Computed values

HSE12 gives tetragonal LaCoNiP₂ (I4̄m2) a total magnetic moment per atom of 0.4 μB per atom.
DFT (LDA) gives the orthorhombic TaNb₂Ru₅(100) surface (Pbam) (thickness t = 5.4 Å) (remark: doubtful: it includes the strain energy of another functional's geometry) a specific surface energy of 3.3 J m-2.
DFT-PBEsol gives orthorhombic BaYbLuNiO₅ (Imm2) (remark: doubtful: the pseudopotential, basis or grid may have caused an error) an average volume per atom of 13 Å³/atom.
SevenNet-l3i5 (machine-learned potential) gives tetragonal Sc₃SnO (P4/mbm) (remark: doubtful; without LO-TO splitting) a highest-frequency Γ mode without LO–TO splitting of 377 cm^-1.
DFT-PBEsol gives monoclinic ordered Ga₀.₅Al₀.₁₂₅In₀.₃₇₅As₀.₇₅Sb₀.₂₅ (Cm) a formation energy of -0.2 eV/atom.
DFT-r2SCAN gives monoclinic MnBiS₂ (C2/m) (remark: doubtful) a Hill shear modulus of 16.81 GPa, an aggregate Young's modulus Y (VRH) of 46.62 GPa, a Poisson's ratio from the Hill-averaged bulk and shear moduli of 0.387, a longitudinal sound velocity vl (polycrystalline) of 3.864 km s⁻¹, a S-wave velocity of the polycrystalline material of 1.662 km s⁻¹ and a θD^el of 198.4 K.
DFT-PBEsol gives monoclinic SrCuBiSe₃ (P2₁/m) a Hill shear modulus of 23.39 GPa, an aggregate Young's modulus Y (VRH) of 59.98 GPa, a Poisson's ratio from the Hill-averaged bulk and shear moduli of 0.282, a longitudinal sound velocity vl (polycrystalline) of 3.459 km s⁻¹ and a S-wave velocity of the polycrystalline material of 1.905 km s⁻¹.
vdW-DF-cx predicts that a (001) film of TiNiCu2 (about 10 Å thick ({001} on the underlying tetragonal axes)) has a work function Φ of 4.5 eV.